Calculated properties

1. monoclinic MgSO₃ [P2₁/c]: r²SCAN electron m* at 3° relative to the a axis 2.4 m₀, me* along b 5.3 m₀, electron effective mass along a direction 3° from the reciprocal axis c* 12 m₀
2. tetragonal Ni₁₄GaAl [P4/mmm]: r²SCAN magnitude of the Al quadrupole coupling constant 0.480 MHz, highest-frequency Al NQR line 0.144 MHz
3. triclinic C₂₄H₂₆N₄ [P-1]: r2SCAN+rVV10 me* at 8° from [110] 5.1 m₀, me* at 20° from [1−10] 36 m₀, electron effective mass along a direction 17° from the reciprocal axis c* 42 m₀
4. NaLa2CoO6 [P21/c]: r2SCAN+U nearest-neighbour bond length d(Co–O) 1.84 Å, nearest-neighbour bond length d(Na–O) 2.20 Å, nearest-neighbour bond length d(La–O) 2.43 Å
5. triclinic C₁₄H₁₁ClN₂O [P-1]: r2SCAN+rVV10 shifted to the HSE06 gap 589 nm refractive index along an indicatrix axis inclined at 31° to b 1.72, index of refraction at 589 nm along a principal axis tilted 28° from a 1.90, refractive index (589 nm, 50° from c) 2.00
6. La12Co6Cu [Im-3]: r²SCAN formation energy from the elements 0.02 eV per atom
7. trigonal Y₆MnSn₂S₁₄ [P3]: r²SCAN EFG tensor eigenvalue Vzz for Mn -0.25 ×10²¹ V/m², EFG asymmetry (Mn) 0.00, magnitude of the Mn quadrupole coupling constant 2.00 MHz, highest-frequency Mn NQR line 0.600 MHz
8. tetragonal BaCu₂Si₂ [I4/mmm]: r²SCAN EFG tensor eigenvalue Vzz for Ba 2.44 ×10²¹ V/m², EFG asymmetry (Ba) 0.00, magnitude of the Ba quadrupole coupling constant 13.9 MHz, highest-frequency Ba NQR line 6.95 MHz, EFG tensor eigenvalue Vzz for Cu 0.20 ×10²¹ V/m², EFG asymmetry (Cu) 0.00
9. ThCo2Sn2 [P4/nmm]: r²SCAN formation energy from the elements -0.26 eV per atom
10. Ba2Au4In3Ge [P-4m2]: r²SCAN product of resistivity and electron mean free path along the least favourable axis 57.7 ×10⁻¹⁶ Ω m²
11. trigonal RhSn₄ [P3₁21]: r²SCAN EFG tensor eigenvalue Vzz for Rh 1.49 ×10²¹ V/m², EFG asymmetry (Rh) 0.79
12. tetragonal Y₂MnPt₄Al₃ [P-4m2]: r²SCAN occupation n_4d per Y atom 2.0, normalized first moment of the occupied Y 4d projected density of states about EF -2.70 eV, occupation n_3d per Mn atom 5.5, normalized first moment of the occupied Mn 3d projected density of states about EF -3.19 eV, occupation n_5d per Pt atom 9.0, normalized first moment of the occupied Pt 5d projected density of states about EF -4.08 eV
13. monoclinic Sr₅Ca₃Si₄ [Pm]: r²SCAN me* along b 0.13 m₀, electron m* (∥ c) 0.58 m₀, effective electron mass along a* 0.69 m₀
14. triclinic Li₆Ni₅O₁₀ [P-1]: r2SCAN+U D(EF) 0.19 per eV per atom
15. trigonal BaScIrO₆ [P312]: r2SCAN shifted to the HSE06 gap ordinary-ray index of refraction at a wavelength of 589 nm 2.47, refractive index n in the crystallographic c direction at λ = 589 nm 2.43
16. orthorhombic Mg₈In₃Sn₂ [Cmmm]: r²SCAN D(EF) 0.25 per eV per atom